Calculated properties

r²SCAN+rVV10 with HSE06 band edges run on hexagonal WMoSe4 in P-6m2, point defect W(Mo), growth conditions giving the lowest defect formation energy finished: ΔHf (EF = E_VBM + Eg/2) = 0.02 eV
r²SCAN with HSE06 band edges run on pyrochlore Y2Ge2O7 in Fd-3m, O vacancy, site 48f at 0.42 0.12 0.12 (remark: further charges may be stable) finished: free-to-bound emission linewidth at 300 K (hole capture in charge state 0) = 0.72 eV